Simulation summary

formula & functional & nearest-neighbour distance to Ir at the foot of the step [Å] & net Bader charge at the bottom of the step [e] & absolute Hirshfeld spin moment at the foot of the step [μB] \\
\hline
one adsorbed Ir atom at a B-type step (triangular, {111}-like step face) on Ir(111) & r2SCAN+rVV10 & 2.52 & -0.08 & 0.16 \\